First-principles data

HfZrS2Se2 (C2/m), sheet, 2 layers by r2SCAN+D3(BJ) → ionization potential (IP) 6.21 eV
Cd2ZnSSe2 (Cmc2_1, orthorhombic), (110) surface, film 6.2 angstroms in thickness by hybrid DFT (HSE06) → ionization potential (IP) 6.09 eV
LiBa2CuP2 (P-6m2, hexagonal), (11-20) surface, film 8.6 angstroms in thickness by hybrid DFT (HSE06) → ionization potential (IP) 3.24 eV
CaZnOS (P63mc), (11-20) surface, 7.5 Å film by HSEsol → ionization potential (IP) 6.01 eV
Hf2ZrSiC4 (P3m1, trigonal), (11-20) surface, film 5.2 angstroms in thickness by DFT (r2SCAN) → ionization potential (IP) 3.68 eV
Mo2SSeTe2, neutral Te vacancy (site 2 of 2) in a sheet, 36-atom cell by r2SCAN+D3(BJ) (remark: doubtful) → ionization potential (IP) 5.35 eV
CsInBr3 (Fm-3m, cubic), (110) surface, film 16.1 angstroms in thickness by HISS → ionization potential (IP) 6.08 eV
Ge2PtSe2Te2 (C2/m, monoclinic), 2D sheet, layer number N = 1 by TASK → ionization potential (IP) 5.66 eV
HfSeHBr, neutral vacancy on the selenium sublattice (V_Se) in a sheet, 36-atom simulation cell by DFT (PBEsol) (remark: doubtful) → ionization potential (IP) 5.07 eV
NaBi2NbO6 (P2_1/c, monoclinic), (010) surface, film 9.1 angstroms in thickness by DFT (r2SCAN) → ionization potential (IP) 5.77 eV
SrHOI (P6_3mc, hexagonal), (11-20) surface, film 10.5 angstroms in thickness by hybrid DFT (HSE06) → ionization potential (IP) 6.41 eV
BaO3 (Aea2, orthorhombic), (010) surface, film 14.3 angstroms in thickness by optB88-vdW → ionization potential (IP) 4.74 eV
ScTaO4 (scandium tantalate) (P2/m, monoclinic), 2D sheet, number of layers: 2 by rVV10 → ionization potential (IP) 8.09 eV
AgHgSI (P2_12_12_1, orthorhombic), (010) surface, film 3.8 angstroms in thickness by hybrid DFT (HSE06) → ionization potential (IP) 6.37 eV
Pb2SnS2Te (P-3m1, trigonal), (10-10) surface, film 7.4 angstroms in thickness by DFT (r2SCAN) → ionization potential (IP) 5.26 eV
Na2TiTeO6 (R-3, rhombohedral), (11-20) surface, film 10.8 angstroms in thickness by HISS → ionization potential (IP) 8.51 eV
Sn2BiSbSe5 (Cm, monoclinic), (010) surface, film 11.7 angstroms in thickness by rVV10 → ionization potential (IP) 4.68 eV
RbIn4I5 (I4/m, tetragonal), (100) surface, film 10.9 angstroms in thickness by hybrid DFT (HSE06) → ionization potential (IP) 5.23 eV
CaBi2O4 (C2/m, monoclinic), (001) surface, film 18.3 angstroms in thickness by hybrid DFT (HSE06) → ionization potential (IP) 6.27 eV
SnP2O6F2 (P-3), sheet, 2 layers by HSE06+D3 → ionization potential (IP) 9.93 eV
PdTeO3 (P2_1/m, monoclinic), 2D sheet, layer number N = 1 by mTASK → ionization potential (IP) 4.42 eV
AgInGeO4 (I-4, tetragonal), (100) surface, film 8.1 angstroms in thickness by hybrid DFT (HSE06) → ionization potential (IP) 8.09 eV
PbBrI (Pnma, orthorhombic), (110) surface, film 10.0 angstroms in thickness by r2SCAN+rVV10 → ionization potential (IP) 6.31 eV
HfSn2S2Se4, 2D sheet by hybrid DFT (HSE06) → ionization potential (IP) 6.43 eV